## PtPdCa₂ [Fm3̄m]
HSE results
E_f: -0.8 eV/atom

## Nb₄Ta₂TiZrGe₄ [I4mm]
r²SCAN results
DOS within ~0.4 eV of EF: 0.425 states/eV per atom
max. Γ phonon freq. (computed cell): 317.0 cm-1
mixing energy relative to TiTaNb₂Ge₂ and ZrTaNb₂Ge₂ in the P4mm structure: 5.945 meV atom⁻¹

## B₃PAsSb [Imm2]
GGA-PBEsol results
incompressibility: 135 GPa

## AuAg₃Ta₆ [Amm2]
PET-OMat-S (machine-learned potential) results
Voigt–Reuss–Hill shear modulus: 59.67 GPa
isotropic Young's modulus in the Voigt–Reuss–Hill (VRH) scheme: 159.5 GPa
max. Γ phonon freq. (computed cell): 175.5 cm-1
mixing energy relative to Ta₃Au₂ and Ta₃Ag₂ in the I4/mmm structure: -2.570 meV atom⁻¹
Poisson's ratio (Voigt–Reuss–Hill average): 0.336
vL (polycrystal): 4.026 km/s

## PbSn₂SSeTe [I4mm]
PET-MAD-S 1.6 (machine-learned potential) results
E_f: -0.4 eV/atom

## Bi₂SbS [R3̄m]
GGA-PBEsol results
wavenumber of the lowest-lying optical phonon at the Brillouin zone centre (negative if imaginary): 46.99 cm-1

## CaLiBO₃ [P1̄]
GGA-PBEsol results
E_f: -2.7 eV/atom

## CaLi₄Sb₂ [R3̄m]
DFT-LDA results
remark: doubtful: it includes the strain energy of another functional's geometry
E_f: -0.8 eV/atom

## ZrHfBa₂O₆ [Fm3̄m], at 5 gigapascals
DD-r2SCANH results
computed bandgap: 5.7 eV

## In₄RbI₅ [I4/m], +0.75% (001) biaxial strain
PET-OMAD-S (machine-learned potential) results
energy relative to the unstrained structure: 0.620 meV atom⁻¹
direction-averaged in-plane stress σip (positive for tension): 0.319 GPa

## TlAgK₂I₄ [P2/m]
PET-OMat-S (machine-learned potential) results
Voigt–Reuss–Hill shear modulus: 4.62 GPa
isotropic Young's modulus in the Voigt–Reuss–Hill (VRH) scheme: 11.60 GPa
Poisson's ratio (Voigt–Reuss–Hill average): 0.255
vL (polycrystal): 1.806 km/s
transverse sound velocity vt of the polycrystalline aggregate: 1.036 km/s
θD from the mean sound velocity: 97.60 K

## Zn₅PdNi [P4/mmm]
MACE-MPA-0 (machine-learned potential) results
remark: doubtful: it relaxed to a cell whose proportions differ from the given one's by over 8%
Voigt–Reuss–Hill shear modulus: 21.87 GPa
isotropic Young's modulus in the Voigt–Reuss–Hill (VRH) scheme: 60.77 GPa
elastic modulus C11: 125.4 GPa
elastic modulus C12: 59.27 GPa
elastic modulus C13: 89.02 GPa
elastic modulus C33: 102.2 GPa

## KFrI₂ [R3̄m]
BEEF-vdW results
θD from the mean sound velocity: 97.23 K

## AgCu2InS4 [I-42m]
r2SCAN+D3(BJ) results
computed bandgap: 0.0 eV

## Y3Co2Ga [P4/mmm], -2.25% biaxial strain in the (001) plane
HSE03 results
wavenumber of the lowest-lying optical phonon at the Brillouin zone centre (negative if imaginary): 87.46 cm-1

## BaSrSeSO8 [P3m1], +0.5% biaxial strain in the (10-10) plane
r²SCAN results
unit-cell parameter c: 8.076 Å
crystal density: 3.586 g/cm³
avg. NN distance rNN: 1.740 Å
minimum distance from Se to its nearest neighbors: 1.639 Å
largest Se–ligand distance in the first coordination shell: 1.641 Å
strain along the (101̄0) plane normal: -0.490 %

## orthorhombic IrV, uniaxially strained by +2.4% along [010]
HSE12s results
remark: without LO-TO splitting
highest Γ-point phonon frequency: 403 cm-1

## ZnRb₂Cl₄ [I4/mmm]
PBEsol+D3(BJ) results
computed Eg^dir: 3.742 eV

## SnHf2SiO8 [C2/m]
GGA-PBEsol results
E_f: -2.8 eV/atom

## Ni₆Ru₃WMo₂ [C2/m], -1.2% (001) biaxial strain
HISS results
cell volume per atom: 12 Å3/atom

## PtHfSe₂Te₂ [C2/m]
rVV10 results
cell volume per atom: 26 Å3/atom

## Zr2Al3 [P4/m]
DFT-LDA results
DOS within ~0.2 eV of EF: 0.528 states/eV per atom

## AlCuMo₆ [Pm3̄]
GGA-PBEsol results
cell volume per atom: 15 Å3/atom

## Zn₃RuLa₂ [R3̄m]
r²SCAN results
electron-phonon resistivity at 300 K: 87 μΩ·cm